Q: What does RPBE at r²SCAN's lattice give for a N–vacancy defect pair (NO–VAl) in corundum (aluminum oxide) (charge +4, C1 symmetry, local vibrational mode: the 2nd highest of 3, mainly a stretch of O-N) (remark: its lab check passed, but had no case like this)?
A: The harmonic vibrational frequency is 1147 1/cm.

Task: estimate the r²SCAN+rVV10 result for the band of the N-H stretch of hydrogen-bonded NH bonded to two Si (one mode per cell) at the reacting site after the step N-HfCl3* + NH3 → N-HfCl2(NH2)* + HCl (earlier: HfCl4 binds at N-H and loses Cl as HCl) on β-Si3N4(0001) with 6.0 NH2/nm² and 6.0 NH/nm² (1.5 nm² cell) (remark: such values missed their lab check in r2SCAN+rVV10; the product may have lower forms).
Answer: harmonic frequency 3103 1/cm and harmonic wavenumber ν̃ of the deuterated analogue (D instead of H) 2272 1/cm

Q: What does rev-vdW-DF2 give for the band of the bend of GeH bonded to Ge and two Si (2 modes per cell) at the reacting site after the step SiH2Cl2(g) → SiHCl2* + H* (at two bonded surface atoms (bare Ge and bare Ge)) on H/Si(110) (H-capped everywhere but the reacting site) (1.3 nm² cell) (remark: the product may have lower forms)?
A: The intensity-weighted centroid of the harmonic frequencies is 557 1/cm.

Q: What does PBEsol at r²SCAN's lattice give for B on Si's site next to S on O's site in α-quartz SiO2 [P3221] (charge +2, C1 symmetry, local vibrational mode: the highest of 2) (remark: its lab check passed, but had no case like this)?
A: The harmonic vibrational frequency is 1463 1/cm.

Task: estimate the r2SCAN meta-GGA result for a Ti–H defect pair (Ti_Si–H_i) in 4H-silicon carbide (4H polytype, charge +1, Cs symmetry, local vibrational mode: the highest of 2, mainly a stretch of C-H) (remark: rough, as the stretch pulls hard on its neighbours).
Answer: harmonic vibrational frequency 3257 1/cm, harmonic vibrational frequency of the deuterated defect (H → D) 2372 1/cm and harmonic wavenumber for ¹²C → ¹³C isotopic substitution at a site 1.08 Å from the H atom of the defect 3250 1/cm

Q: What does r²SCAN+rVV10 give for the band of the bend of OH bonded to two Hf (the 3rd highest in wavenumber of 5 such; one mode per cell) at the reacting site after the step O-H* + HfI4 → O-HfI3* + HI on hydroxylated monoclinic HfO2(-111), with 2.3 terminal OH and 2.3 bridging OH per nm² (1.3 nm² cell) (remark: such values missed their lab check in r2SCAN+rVV10; the product may have lower forms)?
A: The harmonic frequency is 925 1/cm and the harmonic wavenumber ν̃ of the deuterated analogue (D instead of H) is 680 1/cm.

Task: estimate the PBEsol at r²SCAN's lattice result for a Fe–H defect pair (Fe_Ga–H_i) in gallium(III) nitride (charge +1, C3v symmetry, local vibrational mode: the highest of 3, mainly a stretch of N-H).
Answer: harmonic vibrational frequency 3271 1/cm